DFT results

Mg2PdAu8(110) surface [C2/m], 11.6 Å slab by HSE06 (remark: doubtful: it includes the strain energy of another functional's geometry) => specific surface energy 1.2 J/m^2
MgZn5Se4Te2(10-10) surface [P31m], 6.2 Å slab by TM (remark: doubtful: it includes the strain energy of another functional's geometry) => specific surface energy 0.4 J/m^2
LuAgTe2(100) surface [P-421m], 10.3 Å slab by PBEsol => specific surface energy 0.5 J/m^2
Sc2Cu2In(100) surface [P4/mbm], 10.7 Å slab by PET-OMAD-S (machine-learned potential) => specific surface energy 1.5 J/m^2
Ga4SiO8 [C2/m], (001) surface, 7.5 Å film by PBEsol => specific surface energy 1.3 J/m^2
Fe4PtNi(110) surface [Pmmm], 8.3 Å slab by LDA (remark: doubtful: it includes the strain energy of another functional's geometry) => specific surface energy 2.8 J/m^2
Pd2Ni(100) surface [I4/mmm], 6.8 Å slab by HSEsol (remark: doubtful: it includes the strain energy of another functional's geometry) => specific surface energy 1.7 J/m^2
ordered W1.5Mo1.5Al(10-10) surface [R32], 10.1 Å slab by HSE06 (remark: doubtful: it includes the strain energy of another functional's geometry) => specific surface energy 3.3 J/m^2
Zr2VMnGe2(001) surface [P-4m2], 7.1 Å slab by PBEsol => specific surface energy 2.0 J/m^2
La3Ir3Ga2 [Cmcm], (010) surface, 11.8 Å film by HSE06 (remark: doubtful: it includes the strain energy of another functional's geometry) => specific surface energy 0.9 J/m^2
Yb2OS2(010) surface [P21/c], 10.0 Å slab by r2SCAN => specific surface energy 1.3 J/m^2
Ti3W2Zn(110) surface [P4/mmm], 6.7 Å slab by WC (remark: doubtful: it includes the strain energy of another functional's geometry) => specific surface energy 2.6 J/m^2
Zr2Ta3Si4(010) surface [P21/c], 13.6 Å slab by r2SCAN+SOC (remark: doubtful: it includes the strain energy of another functional's geometry) => specific surface energy 2.6 J/m^2
ordered CdSe0.4Te0.6(100) surface [Imm2], 9.0 Å slab by HISS (remark: doubtful: it includes the strain energy of another functional's geometry) => specific surface energy 0.3 J/m^2
MoSn2O6(001) surface [P42/mnm], 9.7 Å slab by PBEsol => specific surface energy 0.2 J/m^2
MnFeCoPd(110) surface [P4mm], 5.8 Å slab by PBEsol => specific surface energy 2.2 J/m^2
LaNiGeN(100) surface [P4/nmm], 3.8 Å slab by MACE-MPA-0 (machine-learned potential) => specific surface energy 1.0 J/m^2
ScZrRh2(110) surface [Fm-3m], 9.1 Å slab by HSEsol (remark: doubtful: it includes the strain energy of another functional's geometry) => specific surface energy 1.6 J/m^2
ScCrAs2(11-20) surface [R-3m], 5.6 Å slab by PBEsol => specific surface energy 1.5 J/m^2
CoAl6Ge2(10-10) surface [P-62m], 5.7 Å slab by HSE06 (remark: doubtful: it includes the strain energy of another functional's geometry) => specific surface energy 0.9 J/m^2
TiMo2Al2(100) surface [P4/mbm], 10.1 Å slab by SevenNet-0 (machine-learned potential) => specific surface energy 1.8 J/m^2
ordered Sn0.5Ge3.5C(100) surface [I-4m2], 3.7 Å slab by HISS (remark: doubtful: it includes the strain energy of another functional's geometry) => specific surface energy 0.8 J/m^2
GaTaO4(010) surface [Pna21], 9.3 Å slab by PBEsol => specific surface energy 1.7 J/m^2
TiCoAl [Cmcm], (001) surface, 10.0 Å film by LDA (remark: doubtful: it includes the strain energy of another functional's geometry) => specific surface energy 2.3 J/m^2